Computed values

the Boltzmann equation for a metal (r²SCAN, scaled by Ziman's formula, with PBEsol's spin-orbit correction) gives HfPd₈ [No. 139] a phonon-limited resistivity at 77 K by Ziman's formula in r2SCAN, with any correction for spin-orbit coupling of 1.68 μΩ cm.

r²SCAN+rVV10 gives the (311) surface of SF4 [Fdd2] a surface energy of 0.1 J/m².